Calculated properties

When an O atom (bonded to 3 In; 3.02 Å from the defect) at interstitial H (charge -1; as a hydroxyl; nearest metals In at 2.3 Å, In at 2.7 Å, In at 2.7 Å, In at 2.8 Å and In at 3.1 Å) in non-crystalline In2O3 is calculated with r²SCAN (remark: not checked against measurements; a learned potential made the glass; it may ionize in a larger cell; metals trap two of the electrons, and in HSE06 such forms are almost never as stable as charge +1; includes a lasting rearrangement of the glass; without the cell's charged background, about 0.2 eV higher per unit of positive charge; with the core hole its sign may differ), the initial-state chemical shift of the O 1s binding energy from its mean in the defect-free film is -0.18 eV and the initial-state oxygen 1s core-electron binding energy minus that of the same atom without the defect is 0.04 eV.

We ran HSE06 on a pair made of barium on the hafnium site and nitrogen on the oxygen site in m-HfO2 (charge +2, spin 1/2, on the O site with 3 Hf at a mean 2.08 Å, about C1 symmetry, nucleus: O with 1 N at 1.36 Å, 2 Hf at 2.15 to 2.27 Å and 1 Ba at 2.54 Å, 1.36 Å from the atom with the most spin) and found that its isotropic hyperfine interaction with the oxygen-17 nucleus is -14.9 MHz, its anisotropic ¹⁷O hyperfine coupling constant b (A∥ = a + 2b) is -25.8 MHz, its nuclear quadrupole coupling constant of ¹⁷O is -11.4 MHz, its η is 0.23, its Voronoi spin population of the atom is 0.138 electrons and its s contribution to the site's PAW-sphere spin magnetisation is 0.002 electrons.

We ran rev-vdW-DF2 on the band of the Si-O stretch of OH bonded to Si (3 modes per cell) at the reacting site before the step O-H* + O-Hf(OH)3* → (O)2Hf(OH)2* + H2O (earlier: HfCl4 binds at O-H and loses Cl as HCl, then H2O replaces the grafted group's Cl with OH, releasing HCl (three times)) on a-SiO2 (4.1 OH/nm²) (simulation cell of 1.5 nm²) (remark: such values missed their lab check in r2SCAN+rVV10; one small patch, and a learned potential made the glass) and found that its ω_harm (intensity-weighted mean) is 948 cm^-1.

We ran r²SCAN on a pair made of arsenic on the nitrogen site and a nitrogen vacancy in hexagonal GaN (total magnetic moment 1 μB for q = 0 and 0 μB for q = -1) and found that its ΔQ (0/-1) is 2.55 amu^½ Å and its ΔR_max between charge states 0 and -1 is 0.17 Å.

We ran r2SCAN ΔSCF on a hydroxyl's O at interstitial H (charge +1) in amorphous indium gallium oxide with an atomic In:Ga ratio of 2:1 (remark: a learned potential made the glass; without the cell's charged background, about 0.2 eV higher per unit of positive charge; some sites include a lasting rearrangement of the glass) and found that its O 1s BE shift vs. the defect-free film's O mean (average of 33 sites) is 1.44 eV, its ΔBE(O 1s) relative to the O mean in the defect-free film (min of 33 sites) is 0.82 eV, its highest O 1s core-level shift among 33 sites, relative to the mean O 1s binding energy of the defect-free film is 2.08 eV, its average O 1s chemical shift for oxygen bonded to 2 In (7 sites, relative to the mean oxygen binding energy in the defect-free film) is 1.18 eV, its chemical shift of the O 1s binding energy with respect to its average in the defect-free film, averaged over the 4 O atoms bound to 2 In and 1 Ga is 1.69 eV and its average O 1s chemical shift for oxygen bonded to 3 In (11 sites, relative to the mean oxygen binding energy in the defect-free film) is 1.40 eV.

We ran r2SCAN+rVV10 on the reaction Sn-O + HF → Sn-F + H-O of one molecule with one Sn-O bond in glassy ZnSnO3 (encounter complex before reaction at one 2.05 Å bond selected for a low-lying TS, attacked Sn centre with 6 O ligands, departing O linked to 3 Sn at 109° and 144° to that bond) (remark: a learned potential made the glass) and found that its atoms-in-molecules (AIM) charge on the Sn undergoing attack is 2.56 e, its Bader charge on the leaving O atom is -1.28 e, its Bader charge q of the F from the incoming molecule is -0.81 e and its partial charge (Bader) on the transferred H is 0.73 e.

When the reaction SiH3CH3(g) → SiH2CH3* + H* (dissociative adsorption; SiH2CH3 goes to the P atom and H to the Ge atom) at the two atoms of one dimer (bare Ge and bare P) on bare Ge(001)-2×1 surface (surface supercell of 2.56 nm²) is calculated with r2SCAN+rVV10, the bond distance of the new Si-P bond in the product state is 2.26 Å and the bond distance of the new H-Ge bond in the product state is 1.55 Å.

We ran r²SCAN on boron interstitial at the Si-core 90-degree Shockley partial in SiC (No. 216) (Burgers vector 1/6⟨112⟩, line along ⟨110⟩, glide plane (111), core structure: glide set, with the double-period reconstruction, one defect per 12.3 Å of line) (remark: this method missed its lab check in Si) and found that its segregation energy from the bulk (charge state +3) to the dislocation core (charge state +1), Fermi level at mid-gap, sign chosen so that positive means attraction is 2.98 eV, its defect–dislocation binding energy for q = +3, positive for attraction is 1.38 eV, its defect–dislocation binding energy for q = +2, positive for attraction is 2.27 eV and its defect–dislocation binding energy for q = +1, positive for attraction is 3.35 eV.

We ran r²SCAN on an O atom (bonded to 2 Ga and 1 Zn; 3.07 Å from the defect) at interstitial H (charge +1; as a hydroxyl; nearest metals Ga at 2.4 Å, Ga at 2.5 Å, Ga at 2.5 Å, Zn at 3.0 Å and Ga at 3.1 Å) in amorphous gallium zinc oxide with an atomic Ga:Zn ratio of 5:1 (remark: not checked against measurements; a learned potential made the glass; without the cell's charged background, about 0.2 eV higher per unit of positive charge; with the core hole its sign may differ) and found that its initial-state chemical shift of the O 1s binding energy from its mean in the defect-free film is 0.09 eV and its initial-state oxygen 1s core-electron binding energy minus that of the same atom without the defect is 0.14 eV.

We ran RPBE on Ga at the Σ17 (410)[001] symmetric tilt grain boundary in fcc Cu (one solute atom per 0.79 nm²) (remark: the same calculation in r2SCAN missed its lab check) and found that its min E_seg vs. substitutional solute in bulk Cu (E_seg < 0: segregation favored) is -0.15 eV.

When osmium on the aluminum site in alpha-Al2O3 (charge +2, spin 3/2, about C3 symmetry, nucleus: Al with 6 O at 1.82 to 2.03 Å, 3.6 Å from the atom with the most spin, mean of 3 alike) is calculated with HSE06 (remark: the isotropic part lacks core polarization), the ²⁷Al principal hyperfine constant A_ii (smallest in magnitude) is 1.43 MHz, the intermediate-magnitude principal component of A(²⁷Al) is 1.51 MHz and the ²⁷Al principal hyperfine constant A_ii (largest in magnitude) is 3.54 MHz.

We ran binary-encounter-Bethe (BEB) theory on G0W0 levels//ωB97X-D3(BJ) on gaseous AsH2(NCO) (name: (isocyanato)arsine) (remark: not checked against measurements) and found that its ionization rate constant K_iz for Maxwellian electrons at T_e = 2 eV is 1.8e-16 m³/s, its ionization rate constant K_iz for Maxwellian electrons at T_e = 3 eV is 1.6e-15 m³/s, its ionization rate constant K_iz for Maxwellian electrons at T_e = 5 eV is 1.1e-14 m³/s and its ionization rate constant K_iz for Maxwellian electrons at T_e = 10 eV is 6e-14 m³/s.

We ran harmonic transition-state theory on RPBE//rev-vdW-DF2 on MoO2I2* → MoO2I* + I* on Mo(321) already carrying 7.2 × 10¹⁴ CO/cm² (A = 1.11 nm²) (remark: the layer rearranges into a higher form than its reference, and a lower one may exist; it may split as it lands; the saddle has no imaginary mode on a rigid slab; the surface itself rearranges; may be too fast, as any rise to the separated fragments isn't counted) and found that its log10(k_f/s⁻¹) at 200 °C is 10.8, its log10(k_f/s⁻¹) at 300 °C is 11.0 and its log10(k_f/s⁻¹) at 400 °C is 11.2.

We ran r2SCAN+rVV10 on a short-circuited TiN(111)/Hf0.5Zr0.5O2(001)/TiN(111) capacitor with a polar Pca2_1 film and Ti-terminated electrodes (8 cation planes thick, ordered alloy, rock-salt TiN strained to fit the film, single domain, polarization counted from cubic fluorite, with Si in place of all the outermost cations at its top interface, polarized toward the top interface, at the interface that the polarization points toward) (remark: not checked against measurements; an interface reacted; the film reconstructed here) and found that its O(film)–Ti(electrode) contacts per unit interface area is 21.5 per nm², its shortest O(film)–Ti(electrode) distance is 1.98 Å, its average length of interfacial contacts between O atoms of the film and Ti atoms of the electrode is 2.12 Å, its Si(film)–Ti(electrode) contacts per unit interface area is 18.9 per nm², its shortest Si(film)–Ti(electrode) distance is 2.47 Å and its average length of interfacial contacts between Si atoms of the film and Ti atoms of the electrode is 2.80 Å.

When the band of the skeletal bend at Mo bonded to Cl and three O (the higher in wavenumber of 2 such; one mode per cell) at the reacting site after the step O-H* + MoO2Cl2 → O-MoO2Cl* + HCl on fully passivated Ge(100)-2×1 with one OH on each dimer atom along one side of the row and one H on each along the other (simulation cell of 1.3 nm²) is calculated with r2SCAN+rVV10 (remark: not checked against measurements; the product may have lower forms), the IR band intensity per simulation cell (electric field along the surface normal) is 2.1 km/mol.

We ran r²SCAN on ZnTe (No. 216) (under uniaxial tension along [100], all other stress components relaxed) and found that its minimum eigenvalue of the acoustic tensor at 25% tensile strain is 2.2 GPa and its minimum eigenvalue of the acoustic tensor at 27.5% tensile strain is 1.4 GPa.

When gaseous Pd(OH)(dmap) (name: (1-dimethylamino-2-propoxo)(hydroxo)palladium) is calculated with G0W0@ωB97X-D3(BJ)//ωB97X-D3(BJ) (remark: not checked against measurements), the binding energy of occupied level 25, counted from the highest, with levels of like energy grouped is 28.2 eV, the binding energy of occupied level 26, counted from the highest, with levels of like energy grouped is 28.9 eV and the binding energy of occupied level 27, counted from the highest, with levels of like energy grouped is 30.0 eV.

We ran HSE06 on r2SCAN geometries on an O atom (bonded to 1 In and 3 Zn; 3.06 Å from the defect) at an O vacancy holding one H (charge -1; as H on metal; the missing O was bonded to 4 Zn; nearest metals Zn at 1.7 Å, Zn at 1.8 Å, Zn at 2.3 Å, Zn at 3.2 Å and Zn at 3.4 Å) in amorphous indium zinc oxide with an atomic In:Zn ratio of 1:2 (remark: such values missed their lab check; a learned potential made the glass; it may ionize in a larger cell; metals trap two of the electrons, and in HSE06 such forms are almost never as stable as charge +1; includes a lasting rearrangement of the glass) and found that its ¹⁷O C_Q is 2.55 MHz.

When Ti(C6H6)2(NH3) on N/Ti-terminated TiN(100) is calculated with rev-vdW-DF2, the q_ads (Bader) is -0.03 e, the work function change upon adsorption at one adsorbate per 1.34 nm² is -0.85 eV and the largest harmonic frequency of the adsorbed species is 3470 cm^-1.

We ran G0W0@ωB97X-D3(BJ)//ωB97X-D3(BJ) on gaseous Ru(Me-amd)2(CO) (name: carbonylbis(N,N'-dimethylacetamidinato)ruthenium) (remark: not checked against measurements) and found that its binding energy of occupied level 1, counted from the highest, with levels of like energy grouped is 6.8 eV, its binding energy of occupied level 2, counted from the highest, with levels of like energy grouped is 7.3 eV, its binding energy of occupied level 3, counted from the highest, with levels of like energy grouped is 7.6 eV, its binding energy of occupied level 4, counted from the highest, with levels of like energy grouped is 7.9 eV, its binding energy of occupied level 5, counted from the highest, with levels of like energy grouped is 8.9 eV and its binding energy of occupied level 6, counted from the highest, with levels of like energy grouped is 9.4 eV.

When one Ar atom on free-standing graphene with a trivacancy is calculated with r2SCAN+rVV10 (remark: r2SCAN+rVV10 missed its lab check on the few such cases measured), the potential energy at the permeation saddle point relative to infinite gas–sheet separation is 4.71 eV and the adsorption energy E_ads in the physisorbed state (negative when bound) is -0.115 eV.

When Si-Si scission by OH⁻(aq) (Si model cluster: Si(SiH3)(OH)2-SiH3) (explicit solvation by 4 further H2O, 1 mol dm⁻³ etchant, by an associative mechanism) is calculated with ωB97M-V/SMD//B3LYP-D4 (remark: this method missed its lab check), the ΔG‡ component at 25 °C from the electronic energy in vacuum is 38.3 kJ mol⁻¹, the continuum solvation contribution to ΔG‡ at 25 °C is 4.3 kJ mol⁻¹, the zero-point component ΔE_ZPE of the Gibbs activation energy at 25 °C is 2.0 kJ mol⁻¹, the finite-temperature enthalpy correction to the Gibbs free energy barrier (without ZPVE) at 25 °C is -5.5 kJ mol⁻¹ and the entropic contribution (−TΔS‡) to the Gibbs free energy of activation at 25 °C is 14.0 kJ mol⁻¹.

When CH3CH(CH3)NCH adsorbed on the (100) facet of NiAl with Al as the terminating layer is calculated with rev-vdW-DF2 (remark: this method missed its lab check), the ΔE_form with CH4, NH3 and H2 gases as the energy reference is 1.61 eV.

We ran r2SCAN on HSE06 geometries on a pair made of magnesium on the hafnium site and tantalum on the hafnium site in ordered Hf0.5Zr0.5O2 (No. 7) (polar orthorhombic phase, Hf and Zr in alternate (001) planes, charge -2, spin 1/2, about C1 symmetry, nucleus: O with 1 Ta at 2.12 Å, 2 Zr at 2.15 to 2.23 Å and 1 Hf at 2.25 Å, 2.12 Å from the atom with the most spin) (remark: in a test radical the isotropic part was over 25% off the all-electron value) and found that its isotropic hyperfine interaction with the oxygen-17 nucleus is -2.48 MHz and its anisotropic ¹⁷O hyperfine coupling constant b (A∥ = a + 2b) is -3.24 MHz.

We ran HSE06 ΔSCF on an In atom (bonded to 5 O at 2.04 to 2.32 Å; 3.2 Å from the defect's centre; 0.9 Å into the amorphous InGaZnO4 from the interface) at an O vacancy with added N (charge +4; spin moment 1 μB; 3.4 Å into the amorphous InGaZnO4 from the interface) in a stack of all-amorphous Al2O3-on-InGaZnO4 stack (remark: atoms' shifts narrowly missed their lab check; one small model of the interface; the mean of any spin-split line; includes a wider rearrangement of the stack; an unsure alignment; atoms move off their sites; the defect has rebonded away from its first site) and found that its In 3d BE shift vs. the same atom without the defect is 0.64 eV.

We ran r²SCAN on O_i point defect near the interface of a-HfO2 on a-Al2O3 (3.2 Å into the amorphous HfO2 layer from interface #2, charge-+2 geometry bonded to 1 Al + 1 Hf + 1 O, charge--2 geometry bonded to 1 Al + 2 Hf) (remark: one site in one model; the same calculation in HSE06 missed its lab check) and found that its effective U for charge state 0 is 0.85 eV.

We ran r2SCAN on HSE06 geometries on a pair made of germanium on the lanthanum site and nitrogen on the oxygen site in hexagonal La2O3 (charge +3, spin 1/2, on the O site with 4 La at a mean 2.39 Å, about C1 symmetry, nucleus: N with 1 O at 1.35 Å, 1 Ge at 1.91 Å and 2 La at 2.71 to 2.86 Å, part of the defect and with the most spin) and found that its Voronoi spin population of the atom is 0.624 electrons.

We ran DD-PBE0 on HSE06 geometries on Mg on Zr's site next to interstitial H in monoclinic ZrO2 (P21/c) (charge 0, spin 1/2, about C1 symmetry, nucleus: Zr with 7 O at 2.08 to 2.19 Å, 2.08 Å from the atom with the most spin) (remark: this charge is never the stable one; the isotropic part is numerically unsure by about 3 MHz; the isotropic part lacks core polarization) and found that its a_iso(⁹¹Zr) is 12.9 MHz.

We ran rev-vdW-DF2//r2SCAN+rVV10 on the reaction N2H4(g) + H* → N2H3* + H2(g) (exchange with a surface group; the molecule's H atom bonds to the surface group's H atom, and the rest of the molecule stays on the surface) at a surface Al atom on H-covered AlN(0001) (H on three top atoms in four, 1.00 nm² cell) (remark: not checked against measurements; other bonds change too) and found that its energy of reaction ΔE_r (reactants and products both separated) is -3.11 eV, its energy of reaction with all products still adsorbed, relative to the isolated reactants is -3.40 eV and its ΔE for desorption of the volatile product is 0.29 eV.

We ran r²SCAN on an O atom (bonded to 3 Ga; 2.57 Å from the defect) at an O vacancy holding one H (charge +1; as H on metal; the missing O was bonded to 1 In, 2 Ga and 1 Zn; nearest metals Ga at 2.0 Å, Zn at 2.1 Å, In at 2.3 Å, Ga at 2.4 Å and Ga at 3.4 Å) in amorphous 2:3:1 indium-gallium-zinc oxide (remark: not checked against measurements; a learned potential made the glass; includes a lasting rearrangement of the glass; without the cell's charged background, about 0.2 eV higher per unit of positive charge; with the core hole its sign may differ) and found that its initial-state chemical shift of the O 1s binding energy from its mean in the defect-free film is 0.56 eV and its initial-state oxygen 1s core-electron binding energy minus that of the same atom without the defect is -0.26 eV.

When one impact of a neutral 75 eV Ar atom on clean (110)-oriented tungsten surface (incident perpendicular to a 0 K slab, targeted 0.1 Å from the uppermost W atom, undeflected path passing 0.10 Å from a top W atom and 1.48 Å from one 2.1 Å below the top, depths positive below and negative above the uppermost host atom) is calculated with r2SCAN molecular dynamics (remark: one trajectory, not a mean), the kinetic energy of the impinging particle at a simulation time of 21.7 fs is 19.69 eV, the kinetic energy of the impinging particle at a simulation time of 27.2 fs is 33.69 eV, the kinetic energy of the impinging particle at a simulation time of 32.3 fs is 34.61 eV, the kinetic energy of the impinging particle at a simulation time of 37.3 fs is 34.82 eV and the kinetic energy of the impinging particle at a simulation time of 42.3 fs is 34.83 eV.

We ran r2SCAN+rVV10 on the band of the symmetric Ru-C stretch of CH bonded to two C and Ru (one mode per cell) at the reacting site after the step RuCp2 → C10H9Ru* + H* (RuCp2 dissociates at a C-H bond of a ring) on Ru(0001) with no preadsorbed species (simulation cell of 1.0 nm²) (remark: not checked against measurements; the product may have lower forms) and found that its IR band intensity per simulation cell (electric field along the surface normal) is 2.0 km/mol.